Simulation summary

HSE06 predicts that a Cd-for-Ru substitution (site 2 of 2) in 9R-barium ruthenate (site fraction 1/6) has a density of states within about 0.4 eV of the Fermi level of 0.258 states/eV per atom.
HSE06 gives neutral N at an interstitial site in tetragonal AlMgSn₂Sr (I-4m2) (45-site supercell, all Δμ = 0 relative to the elemental phases) (remark: doubtful: it includes the strain energy of another functional's geometry) a formation energy of 0.0 eV.